DFT results

Task: estimate the PET-MAD-S 1.6 (machine-learned potential) result for BeSSe2TeZn3 [Cm].
Answer: V/N 21.8 Å³/atom

Q: What does revTPSS give for Au4Mg3Sn [Im-3m]?
A: The density of states within about 0.2 eV of the Fermi energy is 0.301 states/eV per atom.